With isotropic Eliashberg theory in r2SCAN, we obtain for Sm$_{3}$Rh$_{3}$Al (Cmcm, no. 63) a superconducting temperature by isotropic Eliashberg theory in r2SCAN of 0.2 K. Calculations on Y$_{4}$MnS$_{7}$ (Cm, no. 8) with r²SCAN yield a bulk modulus of 77 GPa. With r2SCAN+DMFT at 600 K with a fixed double counting, paramagnetic, with an assumed rate for phonons, we obtain for Heusler Co$_{2}$MnGa (Fm$\bar{3}$m, no. 225) (double counting: fixed, bands: r2scan, kelvin: 600) a resistivity at 600 K by DMFT of 181.9 μΩ cm and a paramagnet's Seebeck coefficient at 600 K by DMFT of 4 μV/K. Calculations on the Cr$_{5}$SiB$_{2}$ (102) surface (I4/mcm, no. 140) with r²SCAN yield a surface energy of 2.55 J/m². Calculations on Be2Ge2AsP3 (C2) with Boltzmann equation in r2SCAN yield a share of the lattice thermal conductivity that is tunnelling between modes at 300 K by the Boltzmann equation in r2SCAN of 0.10 %, a ratio of the best direction's lattice thermal conductivity to the worst's at 300 K by the Boltzmann equation in r2SCAN of 1.09, a lattice thermal conductivity in its worst direction at 300 K by the Boltzmann equation in r2SCAN of 49.62 W/(m K), a mean width of the phonons, as a share of their frequency, at 300 K by the Boltzmann equation in r2SCAN of 0.26 % and a mean lattice thermal conductivity at 300 K by the Boltzmann equation in r2SCAN of 51.51 W/(m K). Calculations on SnB$_{2}$O$_{3}$F$_{2}$ (P31m, no. 157) (element: F, hole: whole) with r2SCAN, with a whole hole yield a first inflection of the F K edge with a whole hole of 688.3 eV, a first peak of the F K edge with a whole hole of 688.9 eV, a cross-section at the first peak of the F K edge with a whole hole of 0.443 Mb and a tallest peak of the F K edge with a whole hole of 692.0 eV. Calculations on Sr$_{4}$Cu$_{2}$O$_{7}$ (P2$_{1}$/c, no. 14) with Boltzmann equation in r2SCAN+U yield a share of the lattice thermal conductivity that is tunnelling between modes at 300 K by the Boltzmann equation in r2SCAN+U of 10.40 %, a ratio of the best direction's lattice thermal conductivity to the worst's at 300 K by the Boltzmann equation in r2SCAN+U of 1.34, a lattice thermal conductivity in its worst direction at 300 K by the Boltzmann equation in r2SCAN+U of 3.31 W/(m K), a mean width of the phonons, as a share of their frequency, in r2SCAN+U at 300 K of 2.9 % and a mean lattice thermal conductivity in r2SCAN+U at 300 K of 3.77 W/(m K). Calculations on RbK2Ag3P2 (#166) with strained cells' levels (r2SCAN, without spin-orbit coupling) yield a holes' deformation potential of 1.7 eV. Calculations on Ti$_{2}$O$_{3}$ (C2/c, no. 15) with r2SCAN+U yield a shear modulus of 72 GPa and a Young's modulus of 191 GPa. Experimentally, Ti2O3 (R-3c) has a shear modulus of 94.5 GPa. Calculations on Zn$_{2}$GaPN$_{4}$ (I$\bar{4}$, no. 82) with Boltzmann equation in the hybrid HSE06 yield a share of the lattice thermal conductivity that is tunnelling between modes at 300 K by the Boltzmann equation in HSE06 of 0.28 %, a ratio of the best direction's lattice thermal conductivity to the worst's at 300 K by the Boltzmann equation in HSE06 of 1.02, a lattice thermal conductivity in its worst direction at 300 K by the Boltzmann equation in HSE06 of 43.07 W/(m K), a mean width of the phonons, as a share of their frequency, at 300 K by the Boltzmann equation in HSE06 of 0.74 % and a mean lattice thermal conductivity in HSE06 at 300 K of 43.4 W/(m K). With r²SCAN, we obtain for the MnNi$_{3}$Ga (010) surface (C2/c, no. 15) a work function of 4.15 eV. With r²SCAN, we obtain for Nb$_{4}$CN$_{3}$ (R$\bar{3}$m, no. 166) an energy of formation of -1.01 eV per atom. With r²SCAN, we obtain for BaZn$_{3}$Al$_{2}$ (Cmcm, no. 63) a net moment of 0.00 μB per atom. With r2SCAN+rVV10, we obtain for CsCuAu$_{2}$S$_{2}$ (C2/m, no. 12) an energy of formation of -0.56 eV per atom. With r²SCAN, we obtain for the (11-23) surface of KZnSb (P63/mmc) a surface energy of 0.45 J/m². With HSE06, we obtain for Pb3V2O8 (C2) a static permittivity of 29.1. Experimentally, Pb3V2O8 (P21/c) has a static permittivity of 30 (ceramic, 298 K, approximate value). Calculations on MnPt$_{3}$ (I4/mmm, no. 139) with r²SCAN yield a redness a* less yellowness b* of -1.0. Calculations on rock-salt YBi with Eliashberg theory (on r2SCAN's linear response, with PBEsol's spin-orbit correction) yield a thermodynamic critical field at 0 K of 0 mT. Calculations on Al$_{2}$MoO$_{6}$ (P4$_{2}$/mnm, no. 136) with strained cells' stresses (r2SCAN+U) yield a longitudinal modulus, as AMSET was given it of 417 GPa. With perturbation theory (r2SCAN), we obtain for kesterite Cu$_{2}$ZnSnS$_{4}$ (temperature: 300, bands: hse06, carriers: electrons, doping: 19) an electronic permittivity, as AMSET was given it of 9.3. Calculations on the Ca$_{2}$PdZn$_{2}$ (013) surface (Immm, no. 71) with r²SCAN yield a work function of 3.07 eV. With at 0 K, r2SCAN+rVV10, we obtain for ZnIn3AsSe4 (P1) a largest clamped Pockels coefficient r of 4.61 pm/V, a largest clamped n³r of 95.0 pm/V and a largest clamped n³r over the permittivity along the field of 8.62 pm/V. With HSE06, we obtain for BaCu2O2 (I41/amd) a calculated band gap of 2.60 eV. Calculations on LaMoO$_{4}$ (C2/c, no. 15) with r2SCANh yield a volume of 13.7 Å³ per atom.